DFT results

When H2 adsorbed on a full inhibitor layer of isopropanol (bound by iPrOH + OH* → C3H7O* + H2O; 3.6 per nm²) on amorphous Al2O3 with 7.2 OH per 100 Å² of surface (A = 1.11 nm², P = 10 Pa) is calculated with transition-state theory on rev-vdW-DF2//r²SCAN+rVV10 (remark: r2SCAN+rVV10 missed its lab check on layers' densities and losses; one patch of a glass that a learned potential made; the slab has a lower form), the log10 of the equilibrium site occupancy (fraction of sites) by the intact molecule at 250 °C, neglecting reactions is -9.0.
When (cyclopentadienyl)tris(dimethylamido)hafnium adsorbed on a full inhibitor layer of benzenethiol (bound by PhSH + NH2* → C6H5S* + NH3; 3.4 per nm²) on amorphous Si3N4 surface with 4.3 NH2 nm⁻² and 4.3 NH nm⁻² (A = 1.16 nm², P = 10 Pa) is calculated with transition-state theory on optB88-vdW//r²SCAN+rVV10 (remark: not checked against measurements; one patch of a glass that a learned potential made; the slab has a lower form; with estimated vibrations), the log10 of the equilibrium site occupancy (fraction of sites) by the intact molecule at 250 °C, neglecting reactions is -6.5.
When butanoic acid adsorbed on amorphous SiO2 with 4.1 OH per 100 Å² of surface (A = 1.45 nm², P = 10 Pa) is calculated with transition-state theory on optB88-vdW//r²SCAN+rVV10 (remark: not checked against measurements; one patch of a glass that a learned potential made; the slab has a lower form), the log10 of the equilibrium site occupancy (fraction of sites) by the intact molecule at 250 °C, neglecting reactions is -0.9.
We ran transition-state theory on optB88-vdW//r²SCAN+rVV10 on tricarbonyl(trimethylenemethane)ruthenium adsorbed on a full inhibitor layer of benzaldehyde (bound by benzaldehyde → C7H5O* + ½ H2; 2.5 per nm²), less one molecule per cell, on bare Ru(0001) (1.57 nm² cell, gas at 10 Pa) (remark: not checked against measurements; it binds more strongly between the inhibitors; with estimated vibrations) and found that its log10 of the equilibrium site occupancy (fraction of sites) by the intact molecule at 250 °C, neglecting reactions is -6.1.
When HfCl4 adsorbed on a full inhibitor layer of methanesulfonic acid (bound by MeSO3H → CH3SO3* + ½ H2; 6.1 per nm²), less one molecule per cell, on bare W(110) (1.48 nm² cell, gas at 10 Pa) is calculated with transition-state theory on rev-vdW-DF2//r²SCAN+rVV10 (remark: not checked against measurements; with estimated vibrations), the log10 of the equilibrium site occupancy (fraction of sites) by the intact molecule at 250 °C, neglecting reactions is -4.3.
We ran transition-state theory on r²SCAN+rVV10 on (cyclopentadienyl)tris(dimethylamido)hafnium adsorbed on a full inhibitor layer of butylamine (bound by BuNH2 → C4H10N* + ½ H2; 6.1 per nm²) on Cu(111) (clean surface) (A = 1.48 nm², P = 10 Pa) (remark: not checked against measurements; with estimated vibrations) and found that its log10 of the equilibrium site occupancy (fraction of sites) by the intact molecule at 250 °C, neglecting reactions is -11.5.
When tetrakis(dimethylamido)hafnium adsorbed on a full inhibitor layer of butylphosphonic acid (bound by BuPO3H2 + OH* → PC4H10O3* + H2O; 3.3 per nm²) on amorphous HfO2 with 6.7 OH per 100 Å² of surface (A = 1.19 nm², P = 10 Pa) is calculated with transition-state theory on r²SCAN+rVV10 (remark: not checked against measurements; one patch of a glass that a learned potential made; with estimated vibrations), the log10 of the equilibrium site occupancy (fraction of sites) by the intact molecule at 250 °C, neglecting reactions is -8.5.
When MoCl5 adsorbed on a full inhibitor layer of (dimethylamino)trimethylsilane (bound by SiMe3(NMe2) + H* → SiC3H9* + C2H7N; 2.5 per nm²), less one molecule per cell, on a-Si2N2O with NH2, OH and NH surface densities of 1.7, 3.4 and 3.4 nm⁻² (A = 1.18 nm², P = 10 Pa) is calculated with transition-state theory on HSE06-D3(BJ)//r²SCAN+rVV10 (remark: not checked against measurements; its electronic state is in doubt; one patch of a glass that a learned potential made; the slab has a lower form; with estimated vibrations), the log10 of the equilibrium site occupancy (fraction of sites) by the intact molecule at 400 °C, neglecting reactions is -8.0.
When MoO2Cl2 adsorbed on a full inhibitor layer of ethanol (bound by EtOH → C2H5O* + ½ H2; 6.7 per nm²), less one molecule per cell, on bare TiN(100) surface (A = 1.78 nm², P = 10 Pa) is calculated with transition-state theory on optB88-vdW//r²SCAN+rVV10 (remark: not checked against measurements; with estimated vibrations), the log10 of the equilibrium site occupancy (fraction of sites) by the intact molecule at 400 °C, neglecting reactions is 0.0.